InGa2B2Sb5 (Cm, no. 8), neutral missing gallium atom (v_Ga) (site 2 of 2), 30-atom cell; PBEsol; mean outward relaxation of the nearest neighbours around the defect: -0.395 Å; maximum change in position of a host atom: 0.448 Å
W3Si4 (I4/mmm), (100) surface, 7.9 Å film; r2SCAN; work function: 4.57 eV
ordered Zr3In0.5Al0.5 (Pm-3, no. 200), vanadium substituting for zirconium, 1 in 24; r2SCAN (remark: doubtful: the cells may be in different spin or electronic states, so their differences needn't come from the stated change); density of electronic states g(E) within roughly 0.4 eV on either side of the Fermi level: 1.051 states/eV per atom
CdSnAsSb (R3m, no. 160), (11-20) face, 4.4 Å film; MS-PBEl (remark: doubtful: it includes the strain energy of another functional's geometry); γ_surf: 0.32 J m⁻²
Mg3RhCu2 (P4/mmm, no. 123), (110) face, 11.1 Å film; HISS (remark: doubtful: it includes the strain energy of another functional's geometry); γ_surf: 1.30 J m⁻²
Sc5Ir4Ga (P4/mmm, no. 123); PET-OMAD-S (machine-learned potential) (remark: doubtful: the cell is unstable against strain in DFT); C44: 85.75 GPa; Poisson's ratio (Hill): 0.344
BaSrPt2Sn6 (Amm2, no. 38); HSE06; calculated E_gap: 0.00 eV
Cs2NaTiF6 (Fm-3m, no. 225); LDA; density of electronic states g(E) within roughly 0.2 eV on either side of the Fermi level: 0.819 states/eV per atom; spin polarisation in the vicinity of the Fermi level: 100 %; largest on-site spin moment: 0.880 μB
LaTi3O7 (P21/m), N substituting for O (site 5 of 7), 1 in 28; mBEEF (remark: doubtful: it includes the strain energy of another functional's geometry); substitution energy: 2.67 eV
NaGaTe2 (I-42d, no. 122), silicon substituting for gallium (Si_Ga), 1 in 8; PBEsol+D3(BJ) (remark: doubtful: the moment doesn't fit the electron count, so bands are partly filled on this k-mesh); net spin magnetic moment per cell: 0.519 μB; largest on-site spin moment: 0.102 μB
stannite Cu2ZnGeSe4 (I-42m), Sb substituting for Se, 1 in 16; PET-OMat-S (machine-learned potential); substitution energy: 1.26 eV
Ti3Sn (Pm-3m); MS-PBEl; density of electronic states g(E) within roughly 0.4 eV on either side of the Fermi level: 1.380 states/eV per atom
ordered Ga0.125Al0.875N (Fmm2, no. 42), neutral missing aluminum atom (v_Al) (site 2 of 4), 48-atom cell; r2SCAN; mean outward relaxation of the nearest neighbours around the defect: 0.179 Å; maximum change in position of a host atom: 0.268 Å
RhGaSb (F-43m), (110) surface, 4.3 Å film; PBEsol; density of electronic states g(E) within roughly 0.2 eV on either side of the Fermi level: 0.692 states/eV per atom
RbMgSb (P4/nmm, no. 129); TM; effective mass of electrons: 0.29 m0
LiAgHgSiSe4 (Pc, no. 7); WC (remark: doubtful: it includes the strain energy of another functional's geometry); energy relative to the composition-weighted average of Li2HgSiSe4 and Ag2HgSiSe4 in their Pmn21 forms: -1.605 meV per atom
ordered WSe0.75Te1.25 (P3m1, no. 156), arsenic substituting for tellurium (As_Te) (site 3 of 5), 1 in 15; DD-RSH-CAM; calculated E_LUMO − E_HOMO: 0.000 eV
Ti3Ru3Ni2Al2 (Amm2, no. 38), (010) face, 4.1 Å film; HSEsol; calculated E_gap: 0.00 eV
SrCa11 (P4/mmm, no. 123), neutral missing calcium atom (v_Ca) (site 3 of 5), 24-atom cell; PBEsol; density of electronic states g(E) within roughly 0.4 eV on either side of the Fermi level: 1.248 states/eV per atom
TaGe (P213, no. 198), tin substituting for germanium (Sn_Ge), 1 in 16; rev-vdW-DF2; density of electronic states g(E) within roughly 0.4 eV on either side of the Fermi level: 0.386 states/eV per atom
InAl4P4Sb (R3m, no. 160); HSE06; calculated widest band gap in the vicinity of the Fermi level: 0.926 eV; calculated E_LUMO − E_HOMO: 0.926 eV
HfNb2Se6, sheet; r2SCAN+SOC; density of electronic states g(E) within roughly 0.4 eV on either side of the Fermi level: 0.498 states/eV per atom
RhPt5 (P4/mmm, no. 123), (110) face, 5.8 Å film; HSE06; density of electronic states g(E) within roughly 0.2 eV on either side of the Fermi level: 0.956 states/eV per atom
Ca2Pt2In (C2/c, no. 15), (010) face, 11.3 Å film; PBEsol; density of electronic states g(E) within roughly 0.2 eV on either side of the Fermi level: 0.459 states/eV per atom
H2InAsO5 (P-1, no. 2), zinc substituting for indium (Zn_In), 1 in 4; r2SCAN; net spin magnetic moment per cell: 1 μB; largest on-site spin moment: 0.454 μB
In4SnO8 (C2/m), neutral O vacancy (next to 4 In), 26-atom cell; HSE06; calculated widest band gap in the vicinity of the Fermi level: 1.901 eV; calculated E_LUMO − E_HOMO: 1.901 eV
VCo2Ni (R-3m, no. 166), (0001) face, 12.0 Å film; r2SCAN (remark: doubtful); density of electronic states g(E) within roughly 0.2 eV on either side of the Fermi level: 0.678 states/eV per atom; spin polarisation in the vicinity of the Fermi level: -71.29 %; largest on-site spin moment: 1.873 μB
Co8P8Te5Se3 (P1, no. 1); HSE06; mean separation ⟨d⟩ between tellurium and its 4 closest neighbors: 2.501 Å
Sr2CuGa (R3m, no. 160), zirconium substituting for strontium (Zr_Sr) (site 1 of 2), 1 in 14; r2SCAN; unit-cell edge length a: 4.344 Å; unit-cell parameter c: 24.12 Å; average distance from the dopant site to its 6 nearest neighbors: 2.775 Å; lattice volume change on a per-atom basis: -2.215 %
ordered SrMg0.5Zn0.5 (R3m, no. 160), calcium substituting for magnesium (Ca_Mg), 1 in 7; PBEsol; substitution energy: 0.69 eV
V5MoMn4 (P4/mmm, no. 123), (110) face, 8.1 Å film; AM05; density of electronic states g(E) within roughly 0.2 eV on either side of the Fermi level: 0.970 states/eV per atom
Ti2Ni9Sb (P4/mmm), neutral Ni vacancy (site 2 of 4), 48-atom cell, from the pure elements; PBEsol; E_form: 2.17 eV